Calculations on the recoil ejection of MgF from the surface of initially bare MgO(100), then modified (O replaced by 2 F: 11.4 per nm²) (kick along the outward normal to the group MgF as a whole with ligands that it shared with its neighbours, which has 4 Mg-F and 1 F-Mg bonds to the surface and whose Mg lies 0.45 Å below the highest atom, 1.41 nm² cell at 0 K) with r²SCAN molecular dynamics (remark: not checked against measurements) yield an estimated outward kinetic energy of the ejected MgF after a recoil of 13.8 eV of 0.52 eV and an estimated outward kinetic energy of the ejected MgF after a recoil of 15.27 eV of 2.32 eV.